Simulation summary

According to r2SCANh, CdBeS2 in Pna21 has an electronic permittivity of 5.14, a lowest optical vibration at Γ of 61 cm⁻¹ and a highest vibration at Γ, with the longitudinal shift of 596 cm⁻¹.
According to hybrid DFT (HSE06), CaIn2P2 in P63/mmc has an electronic permittivity of 9.71, a lowest optical vibration at Γ of 40 cm⁻¹ and a highest vibration at Γ, with the longitudinal shift of 332 cm⁻¹.
At the HSEsol level, cubic Rb$_2$Te shows an electronic permittivity of 3.20, a lowest optical vibration at Γ of 73 cm⁻¹ and a highest vibration at Γ, with the longitudinal shift of 112 cm⁻¹.
At the HSEsol level, ZnSb2O4 in P42/mbc shows an electronic permittivity of 4.37, a lowest optical vibration at Γ of 49 cm⁻¹ and a highest vibration at Γ, with the longitudinal shift of 770 cm⁻¹.
At the hybrid DFT (HSE06) level, YCu$_3$Se$_3$ in R$\bar{3}$ shows an electronic permittivity of 8.24, a lowest optical vibration at Γ of 56 cm⁻¹ and a highest vibration at Γ, with the longitudinal shift of 230 cm⁻¹.
According to DFT (r2SCAN), cubic SrSnO$_3$ has an electronic permittivity of 3.87, a lowest optical vibration of 84 cm⁻¹ and a highest vibration at Γ, with the longitudinal shift of 796 cm⁻¹.
According to HSE06, on the structure from r2SCAN, Gd$_3$AsO$_7$ in Pnma has an electronic permittivity of 4.02.
At the DFT (r2SCAN) level, GeSi$_7$ in P$\bar{4}$3m shows an electronic permittivity of 12.04, a lowest optical vibration at Γ of 129 cm⁻¹ and a highest vibration at Γ, with the longitudinal shift of 507 cm⁻¹.
At the DFT (r2SCAN) level, Bi$_3$SbTe$_6$ in R3m shows an electronic permittivity of 26.39.
At the hybrid DFT (HSE06) level, Sr$_3$Al$_2$O$_6$ in P2$_1$ shows an electronic permittivity of 2.83, a lowest optical vibration at Γ of 46 cm⁻¹ and a highest vibration at Γ, with the longitudinal shift of 889 cm⁻¹.
At the HSE06, on the structure from r2SCAN+U level, MgFeVMo3O14 in P21 shows an electronic permittivity of 3.52.
At the r2SCANh level, Hf$_7$TiO$_{16}$ in P$\bar{1}$ shows an electronic permittivity of 4.56, a lowest optical vibration at Γ of 84 cm⁻¹ and a highest vibration at Γ, with the longitudinal shift of 821 cm⁻¹.
At the hybrid DFT (HSE06) level, Hf3GeO8 in I-42m shows an electronic permittivity of 4.27, a lowest optical vibration at Γ of 85 cm⁻¹ and a highest vibration at Γ, with the longitudinal shift of 804 cm⁻¹.
According to HSE06, on the structure from r2SCAN+rVV10, Zn$_3$MnS$_4$ in I$\bar{4}$2m has an electronic permittivity of 5.12.
At the DFT (r2SCAN) level, SrGeO3 in P-1 shows an electronic permittivity of 3.00, a lowest optical vibration of 57 cm⁻¹, a highest vibration at Γ, with the longitudinal shift of 839 cm⁻¹ and a polar coupling factor 1/ε∞ − 1/ε0 of 0.220.
According to HSEsol, CuCdAlTe3 in Cm has an electronic permittivity of 7.73, a lowest optical vibration at Γ of 43 cm⁻¹ and a highest vibration at Γ, with the longitudinal shift of 350 cm⁻¹.
At the DFT (r2SCAN) level, Ba4Nb2O9 in P-3c1 shows an electronic permittivity of 3.96, a lowest optical vibration at Γ of 41 cm⁻¹ and a highest vibration at Γ, with the longitudinal shift of 730 cm⁻¹.
At the HSE06, on the structure from r2SCAN level, SrLaMgRuO6 in P21 shows an electronic permittivity of 4.81.
At the hybrid DFT (HSE06) level, Ca2Hf7O16 in R-3 shows an electronic permittivity of 3.99, a lowest optical vibration at Γ of 98 cm⁻¹ and a highest vibration at Γ, with the longitudinal shift of 805 cm⁻¹.
At the DFT (r2SCAN) level, Sm$_2$Ti$_2$O$_7$ in Fd$\bar{3}$m shows an electronic permittivity of 5.50, a lowest optical vibration at Γ of -35 cm⁻¹ and a highest vibration at Γ, with the longitudinal shift of 757 cm⁻¹.
According to HSE06, on the structure from r2SCAN, monoclinic Ba2LaRuO6 in #12 has an electronic permittivity of 4.99.
At the r2SCAN+U level, In$_3$GaTi$_2$O$_{10}$ in P2$_1$ shows an electronic permittivity of 5.02, a lowest optical vibration at Γ of 73 cm⁻¹ and a highest vibration at Γ, with the longitudinal shift of 882 cm⁻¹.
At the DFT (r2SCAN) level, NbSbO$_5$ in Cc shows an electronic permittivity of 4.10, a lowest optical vibration at Γ of 42 cm⁻¹, a highest vibration at Γ, with the longitudinal shift of 970 cm⁻¹ and a mean frequency of the polar vibrations of 181 cm⁻¹.
At the r2SCANh level, K3SmSb2O6 in P-3m1 shows an electronic permittivity of 3.31, a lowest optical vibration at Γ of -32 cm⁻¹ and a highest vibration at Γ, with the longitudinal shift of 809 cm⁻¹.
At the hybrid DFT (HSE06) level, SnO(SO$_4$) in Pnma shows an electronic permittivity of 2.78, a lowest optical vibration at Γ of -13 cm⁻¹ and a highest vibration at Γ, with the longitudinal shift of 1297 cm⁻¹.
According to HSE06, on the structure from r2SCAN+U, WMoO4 in Cmmm has an electronic permittivity of 7.62.
According to r2SCANh, rock salt YN has an electronic permittivity of 8.25, a lowest optical vibration at Γ of 202 cm⁻¹ and a highest vibration at Γ, with the longitudinal shift of 578 cm⁻¹.
According to PBEsol+U, on the structure from r2SCAN+U, LiMnVF$_6$ in P321 has an electronic permittivity of 2.51.
According to HSE06, on the structure from r2SCAN+U, SnVO$_4$ in I4$_1$md has an electronic permittivity of 5.41.
According to HSE06, on the structure from r2SCAN+U, K$_{10}$Co$_4$O$_9$ in P1 has an electronic permittivity of 2.95.
According to DFT (r2SCAN), Mg$_2$WO$_5$ in Cmcm has an electronic permittivity of 3.86, a lowest optical vibration at Γ of 12 cm⁻¹ and a highest vibration at Γ, with the longitudinal shift of 916 cm⁻¹.
According to r2SCANh, Ag$_2$CdSiTeSe$_3$ in Cm has an electronic permittivity of 7.02, a lowest optical vibration at Γ of 30 cm⁻¹ and a highest vibration at Γ, with the longitudinal shift of 423 cm⁻¹.